Simulation summary

Q: What does HSE06 on r2SCAN+rVV10 geometries give for a vacancy on the O sublattice at the 180° ferroelectric domain wall on (110) in polar orthorhombic (Pca2₁) Hf$_{0.5}$Zr$_{0.5}$O$_{2}$ (with the tetragonal pattern reversed and the polar layers in register, cations ordered in planes that alternate along c, charge +2, defect at (0.25, 0.25, 0.25) of the non-polar parent's cell, 4-fold O site, one defect per 74 Å² of wall, wall moving with oxygen crossing the cation plane) (remark: not checked against measurements; depends on the cell's width; a lower path may be missing; uncorrected for its images' field, which can attract the wall)?
A: The activation energy for the domain wall to step through the defect (easier direction) is 0.540 eV, the energy barrier for the DW to step through the point defect, hard direction of motion is 0.592 eV, the largest overall uphill energy for the domain wall to get past the defect, easier of the two directions is 0.540 eV and the overall migration barrier of the domain wall past the defect in the harder direction is 0.592 eV.